First-principles data

Crystal & Case & Functional & Remark & Energy of the proposed path's top relative to the gas-phase reactant [eV] \\
\hline
Zn(C$_2$H$_5$)$_2$(a) → Zn(C$_2$H$_5$)(a) + C$_2$H$_5$(a) on chlorine-precovered ruthenium (0001) at 5.9 Cl nm⁻² & periodic surface cell of 1.02 square nanometres & r2SCAN+rVV10//rev-vdW-DF2 & the same calculation in rev-vdW-DF2 missed its lab check on clean surfaces' barriers; no saddle was found on the path & -1.33 \\
SiH$_2$F$_2$(ads) → SiHF$_2$(ads) + H(ads) on the Ir(100) surface & - & r2SCAN+rVV10//rev-vdW-DF2 & the same calculation in rev-vdW-DF2 missed its lab check; it probably has a faster way to split; no saddle, as the path falls straight to the products; a reactant or product has no intact minimum & -0.33 \\
SiH$_2$I$_2$(ads) → SiH$_2$I(ads) + I(ads) on the Mo(110) surface & - & rev-vdW-DF2 & this method missed its lab check; it probably has a faster way to split; no saddle, as the path falls straight to the products; a reactant or product has no intact minimum; further bonds break past the saddle & -0.77 \\